Computed values

* B1 InP, Ti substitutional on In (TiIn), substitution level 1/16: HSE06 substitution energy -1.75 eV